Simulation summary

NbMnPd₆ [P4/mmm, #123] by DFT-r2SCAN → density of states N(E) averaged over approximately E_F ± 0.2 eV 0.331 states/eV per atom, near-E_F spin polarization 13.42 %, Hill shear modulus 82.30 GPa, isotropic Young's modulus in the Voigt–Reuss–Hill (VRH) scheme 215.2 GPa, C11 306.9 GPa, C12 93.96 GPa
HgCd₅S₂Te₄ [P3m1, #156] by DFT-PBEsol → lowest Γ-point phonon frequency excluding acoustic modes (imaginary reported as negative) 18.30 cm^-1
Ce₂MnIr₄As₃ [P4̄m2, #115] by MACE-MPA-0 (machine-learned potential) (remark: not the ground state) → C44 48.06 GPa, Poisson's ratio ν_H in the Hill approximation 0.377, longitudinal sound velocity v_l (polycrystalline) 4.269 km/s, S-wave velocity of the polycrystalline material 1.896 km/s, Θ_D (elastic) 242.7 K
ordered Al₀.₆₂₅Ga₀.₃₇₅N [C222, #21], uniaxially strained by +0.75% along [100] by DFT-PBEsol (remark: doubtful) → directional harmonic mean hole mass ⟨1/m_h*⟩⁻¹ 0.793 m₀
VRuCoGa [F4̄3m, #216] by AM05 → density of states N(E) averaged over approximately E_F ± 0.2 eV 0.945 states/eV per atom, Fermi velocity averaged over the Fermi surface 1.762 10⁵ m/s, near-E_F spin polarization 75.89 %, highest spin magnetic moment among all atomic sites 0.682 Bohr magnetons
LiMg₃Hf₄Co₆ [Pm, #6] by PET-OMat-S (machine-learned potential) → lowest Γ-point phonon frequency excluding acoustic modes (imaginary reported as negative) 67.89 cm^-1
Zr3Ga3Al2 [Pmmm] by DFT-PBEsol → lowest Γ-point phonon frequency excluding acoustic modes (imaginary reported as negative) 91.34 cm^-1
TaPd₂Cu [P4/mmm, #123] by PBEsol+SOC → density of states N(E) averaged over approximately E_F ± 0.2 eV 0.587 states/eV per atom, Fermi velocity averaged over the Fermi surface 4.554 10⁵ m/s